Compound  Symmetry  Case  Functional  Remark  Substitutional energy [eV]
PtPdSi  C2/m  Zn substituting for Pd, 1 in 8  LAK  doubtful: it includes the strain energy of another functional's geometry  1.1
orthorhombic Al₃As₂GaSb₂  No. 42  Si dopant on a Ga site, 1 in 4  PBE+D3  doubtful: it includes the strain energy of another functional's geometry  1.2
rhombohedral AlNi  No. 166  Hg dopant on an Al site, 1 in 16  LDA  doubtful: it includes the strain energy of another functional's geometry  1.5
3C-SiC  F-43m  Al substituting for Si, 1 in 27  MACE-MPA-0 (machine-learned potential)  -  0.5
orthorhombic Al₃As₄B  No. 38  Zn dopant on a B site, 1 in 4  PET-OMAD-S+D3(BJ) (machine-learned potential)  -  -1.4
orthorhombic KLaO₆Ti₂  No. 38  Bi dopant on a La site, 1 in 4  vdW-DF-cx  doubtful: it includes the strain energy of another functional's geometry  6.9
hexagonal CuScSi  No. 189  As dopant on a Si site (next to 6 Cu and 3 Sc), 1 in 9  PBE  -  -0.3
monoclinic Ge₃Si₅  No. 6  Ga dopant on a Si site (site 5 of 5), 1 in 20  PBE  -  0.4
alpha-N₄Si₃  -  S dopant on a N site (site 4 of 4), 1 in 16  SevenNet-l3i5 (machine-learned potential)  -  2.7
Ti3CrN4  P4/mmm  Cl substituting for N (next to 6 Ti), 1 in 16  PBEsol  -  3.9
monoclinic HfSi₈Ti₂Zr  No. 8  Nb dopant on a Ti site, 1 in 4  LDA  doubtful: it includes the strain energy of another functional's geometry  0.5
Hf2CSn MAX phase  P63/mmc  B substituting for C, 1 in 8  r2SCAN+rVV10  doubtful: it includes the strain energy of another functional's geometry  0.8
ZrSnSe4  -  Sb substituting for Sn in a sheet, 1 in 6  PET-MAD-S 1.6 (machine-learned potential)  -  0.6
CdCl2  -  Se substituting for Cl in a sheet, 1 in 24  PBEsol  -  2.7
Sn3SeTe2  P-3m1  P substituting for Se, under -0.75% of biaxial strain in the (0001) plane ({111} on the underlying cubic axes), 1 in 4  PBE  -  1.0
HfZrC2  R-3m  B substituting for C, 1 in 32  r2SCAN+rVV10  doubtful  1.5
chalcopyrite CuAlSe2  I-42d  Si substituting for Al, 1 in 8  LDA  -  2.4
tetragonal As₂Co₂Sr  No. 139  Cu dopant on a Co site, 1 in 10  PBE  -  0.6
Pd2Al3  C2/m  Au substituting for Pd, under -1.5% of biaxial strain in the (11-20) plane, 1 in 12  PBEsol  -  0.8
rhombohedral AlN₄ScY₂  No. 166  Si dopant on a N site (next to 3 Al and 3 Y), 1 in 16  PBE  -  3.2
Cu2ZnSnS4  I-4  Ga substituting for Zn, 1 in 4  PET-MAD-S 1.6 (machine-learned potential)  -  0.6
rhombohedral AsIn₂P  No. 160  Pb dopant on an In site (next to 3 As and 1 P), under +3% of biaxial strain in the (0001) plane ({111} on the underlying cubic axes), 1 in 14  PET-MAD-S 1.6 (machine-learned potential)  -  1.0
tetragonal Ag₃Mg  No. 139  Cd dopant on a Mg site, 1 in 8  PBEsol  -  0.5
monoclinic Al₆NbTi  No. 12  Ga dopant on an Al site (next to 8 Al, 1 Nb and 3 Ti), 1 in 18  TPSS  doubtful: it includes the strain energy of another functional's geometry  0.0